DFT results

amorphous HfO2 with 6.7 OH per nm², reaction C4H12NOSi* + H2 → C4H13NOSi + H* at a full inhibitor layer of bis(dimethylamino)dimethylsilane (bound by SiMe2(NMe2)2 + H* → SiC4H12N* + C2H7N; 1.7 per nm²), 1.19 nm² cell
functional: r2SCAN+rVV10
remark: one patch of a glass that a learned potential made
dTS(H–O) of the bond formed in the reaction: 1.07 Å
dTS(H–Hf) of the bond formed in the reaction: 1.97 Å
H-H distance at the transition state, for a bond that the reaction breaks: 1.21 Å
dTS(O–Hf) of the bond cleaved in the reaction: 2.79 Å
lower bound on the imaginary frequency along the reaction coordinate at the transition state: 47 cm^-1
ZPE correction to the transition-state energy, relative to the separated reactants: 0.18 eV

methyl-functionalized amorphous SiO₂ (model of SiOCH) with 2.8 Si-CH₃/nm² and 1.4 OH/nm², reaction O-H* + Hf(NO3)4 → O-Hf(NO3)3* + HNO3, A = 1.45 nm² per cell
functional: r2SCAN+rVV10
remark: one patch of a glass that a learned potential made; the saddle covers only an earlier part of the step; the slab may have a lower form
dTS(H–O) of the bond formed in the reaction: 1.69 Å
dTS(Hf–O) of the bond formed in the reaction: 2.23 Å
dTS(O–H) of the bond cleaved in the reaction: 0.99 Å
shorter of the two scissile hafnium–oxygen bond distances at the transition state: 2.15 Å
longer of the two scissile Hf–O bond lengths in the TS geometry: 2.88 Å
lower bound on the imaginary frequency along the reaction coordinate at the transition state: 119 cm^-1